LDA run on anatase TiO₂/SiO₂ (100) superlattice, 1 and 1 cation planes in turn, stress-free, space group P21/m, the ideal anatase cell's axes, single domain at 0 K and fixed strain (remark: the same calculation in r2SCAN+rVV10 missed its lab check) finished: out-of-plane dielectric constant between fields of ±1 MV/cm = 14.3, polarization change ΔP_⊥ under 1 MV/cm applied normal to the layers = 1.18 μC/cm2, energy storage density at 1 MV/cm perpendicular to the layers = 0.59 J/cm³
CCSD(T)//ωB97X-D3(BJ) run on gas-phase negative ion formation via e⁻ + MnO(OH) → Mn(OH)⁻ + O (remark: not checked against measurements) finished: thermodynamic threshold energy at 0 K = 3.09 eV
HSE06 on r²SCAN geometries run on ZnO (P63mc) with Ta on 2.08% of the Zn sites (8.8×10²⁰ cm⁻³), periodic array of neutral dopants, at the undoped r2SCAN lattice, site symmetry 3m, no spin-orbit coupling (remark: not checked against measurements; its carriers are neither clearly free nor bound) finished: relative conduction band velocity at E_F assuming one electron per dopant (doped over undoped, with the dopant-array band-folding correction) = 0.88, unfolded conduction-band spectral weight at the Fermi level expected for one electron per dopant = 75 %, Ta contribution to the conduction band at the energy reached by filling it with one electron per dopant = 1.7 %, contribution of the replaced host atom to the conduction band before doping, at the Fermi level for one electron per dopant = 1.0 %
ωB97M-V//ωB97X-D3(BJ) run on gaseous SiMe2(O2CH), name: (formato)dimethylsilicon (remark: not checked against measurements) finished: adiabatic electron affinity EA_ad (anion undergoes rearrangement) = 1.48 eV
HSE run on α-quartz SiO₂, Be substituting for Si, lowest-energy structure taken separately for each charge (remark: not checked against measurements) finished: Ω_rel for q = -2 with E_F at the valence-band maximum = -1.5 Å³, relaxation volume for q = -2, E_F at the CBM = -35.1 Å³, change in formation energy per unit tensile biaxial strain in the (001) plane for charge state -2 with the Fermi level at the valence band maximum = -7 meV/%, slope of defect formation energy vs. tensile strain, uniaxial stress along [100], charge -2, Fermi level at the valence band edge = -3 meV/%
PBEsol on rescaled r²SCAN geometries run on Cu [Fm3̄m, cubic], unsupported (110) film with a thickness of 4.05 nm, made, 32-monolayer film, J ∥ [11̄0], 300 K (remark: not checked against measurements) finished: width-normalised ballistic conductance for a chemical potential shift of -0.2 eV = 60.1 G₀/nm, width-normalised ballistic conductance for a chemical potential shift of -0.1 eV = 60.0 G₀/nm, width-normalised ballistic conductance for a chemical potential shift of +0.1 eV = 61.6 G₀/nm, width-normalised ballistic conductance for a chemical potential shift of +0.2 eV = 62.1 G₀/nm
RPBE//rev-vdW-DF2 run on H₂O* → OH* + H* on Ni(111) finished: E_TS − E_IS, with the adsorbed reactant as initial state = 1.01 eV, apparent activation energy relative to the gas-phase reactant = 0.96 eV
r²SCAN on r²SCAN+rVV10 geometries run on OH-terminated m-HfO₂(001) (7.6 bridging OH nm⁻²), Cl atom (in Cl3Hf; bonded to Hf; one of 2 alike) of the adsorbed product of the step O-H* + HfCl4 → O-HfCl3* + HCl, θ = 0.95 nm⁻² (remark: the product may have lower forms) finished: Q_Bader of Cl (ground state) = -0.66 e, atoms-in-molecules (AIM) charge on Cl with the core vacancy present and its charge counted = 0.08 e, core-hole-induced increase in the adsorbate's Bader electron count (overestimates CT) = 0.20, initial-state ΔBE(Cl 2p3/2) range across like atoms (max − min) = 0.09 eV
r²SCAN ΔSCF on r²SCAN+rVV10 geometries run on adsorbate-free Ru (0001) facet, O atom (bonded to Ru) of intact adsorbed RuO4, θ = 0.99 nm⁻² (remark: its lab check passed, but had no case like this; partly dissociated, with a bond stretched by over 18%; at best metastable, as a reacted form is lower) finished: oxygen 1s electron binding energy below the Fermi level after calibration against a single experimental peak = 529.23 eV
optB88-vdW//rev-vdW-DF2 run on AlH(CH₃)Cl(ads) → Al(CH₃)Cl(ads) + H(ads) on Al-terminated θ-phase CuAl₂(001) (remark: the same calculation in rev-vdW-DF2 missed its lab check) finished: E_TS − E_IS, with the adsorbed reactant as initial state = 0.51 eV, apparent activation energy relative to the gas-phase reactant = -1.27 eV
PBE0-D3(BJ) on r²SCAN+rVV10 geometries run on a-SiOCN (11 at.% H, Si₄₀O₄₀N₁₈C₁₀H₁₄ supercell), one CO molecule (remark: not checked against measurements; the glass is a bond-switching model; for the intact gas, which may also react with the glass) finished: ΔE_sol (free gas → lowest-energy site, negative if exothermic, median over 5 cells) = -0.38 eV
r²SCAN+rVV10+SOC run on Ru on Mo's site in free-standing monolayer 2H-MoTe2 (remark: such values missed their lab check) finished: (0/-1) CTL above the VBM = 0.97 eV, (0/-1) CTL below the CBM = 0.07 eV, CTL (0/-1) w.r.t. vacuum = -3.98 eV
r²SCAN+rVV10//rev-vdW-DF2 run on the reaction MoO2Cl* → MoO2* + Cl* on Si-terminated hexagonal MoSi2(10-11) (remark: the same calculation in rev-vdW-DF2 missed its lab check) finished: E_TS − E_IS, with the adsorbed reactant as initial state = 0.66 eV
r²SCAN run on ZrHfO₄ [P2₁, monoclinic], C substituting for O, ordered alloy structure, 2a position with a local environment of 2 Zr, 2 Hf and 4 O, site–neighbour distances averaging 2.38 Å finished: unpaired electron number in the q = -2 state = 0.0
RPBE run on Σ61 (11 1 0)[001] symmetric tilt grain boundary in bcc W (remark: the same calculation in r2SCAN missed its lab check) finished: γ_GB = 1.614 J/m2
r²SCAN+rVV10 run on bare C54-TiSi2(001), surface Ti atom (bonded to 8 Si, and to Cl and Ta of the adsorbate; level with the adsorbate-free surface's top heavy atom; one of 2 alike) beside intact adsorbed TaCl5, coverage 0.64 per nm² (remark: the thin slab distorts; the surface is metastable, as it has a lower form; at best metastable, as a reacted form is lower) finished: distance from Ti to its nearest bonded Si neighbour = 2.57 Å, d_max(Ti–Si) = 2.84 Å, r(Ti_surf–Cl_ads) = 2.38 Å, r(Ti_surf–Ta_ads) = 3.13 Å
scalar-relativistic r²SCAN run on an isolated pair of neutral Ar and Hg atoms, lowest electronic state found, relative to the separate atoms (remark: not checked against measurements) finished: V(r = 0.7 Å) = 677.2 eV, V(r = 0.8 Å) = 408.1 eV, V(r = 0.9 Å) = 253.4 eV, V(r = 1 Å) = 163.0 eV, V(r = 1.1 Å) = 107.9 eV, V(r = 1.2 Å) = 72.82 eV
CCSD(T)//ωB97X-D3(BJ) run on gaseous PdOBr, name: bromooxopalladium (remark: not checked against measurements; a ground state's spin is unsure) finished: adiabatic ionization energy = 10.05 eV
harmonic transition-state theory on RPBE//rev-vdW-DF2 run on reaction Ti(cyclo[CCHCHCHCH])Cl3* → TiCl3* + cyclo[CCHCHCHCH]* on Si-terminated TiSi(210) (axes b < c < a) finished: log10 of the reverse reaction rate per site in s⁻¹ at unit coverages and 300 °C = 10.0
optB88-vdW//r²SCAN+rVV10 run on amorphous Si₃N₄ with 4.3 NH₂ and 4.3 NH per 100 Å² of surface, reaction [C4H7O2]* + MoO2Cl2 → Cl* + [C4H7O2]MoO2Cl at a full inhibitor layer of butanoic acid (bound by nPrCOOH + NH2* → C4H7O2* + NH3; 4.3 per nm²), cell footprint 1.16 nm² (remark: not checked against measurements; its edge-sharing tetrahedra may be unusually reactive; one patch of a glass that a learned potential made; other bonds change too; the slab has a lower form) finished: ΔE_r for non-interacting reactants going to non-interacting products = 0.90 eV
r²SCAN+rVV10 run on Sc-substituted AlN in the layered hexagonal phase, kept flat, with Sc at 50% cation-site occupancy, relaxed lattice parameters and positions (zero stress), one Al₂₄Sc₂₄N₄₈ SQS, no configurational averaging finished: effective CN of Al = 4.5, average bond length l_av of Al = 1.988 Å, effective CN of Sc = 4.8, average bond length l_av of Sc = 2.126 Å, effective CN of N = 4.6, average bond length l_av of N = 2.049 Å
HISS run on diamond cubic Si, Au-Te pair (Au_Si–Te_Si), total magnetization (μB): 2 for q = +1, 1 for q = 0 (remark: the spin is unsure; this method missed its lab check) finished: (+1/0) CTL above the VBM = 0.63 eV, (+1/0) CTL below the CBM = 0.79 eV
r²SCAN+rVV10 on rescaled r²SCAN geometries run on Al₃Ti [I4/mmm, tetragonal], F in an interstitial position, most stable position, F coordination: 2 Al + 1 Ti, F precursor: HF, by-product: H₂ (remark: not checked against measurements) finished: solution energy without ZPE correction = 1.32 eV, E_sol incl. r2SCAN ZPE = 1.27 eV
ωB97M-V with measured sublimation enthalpies run on reaction AlH3(N(CH3)3)(g) + MoO2Br2(g) → Mo(s) + 1/2 AlBr3(g) + 1/2 AlBr(g) + HCN(g) + 2 CO(g) + 11/2 H2(g) (remark: this method missed its lab check) finished: ΔH_298K for the reaction = 2.29 eV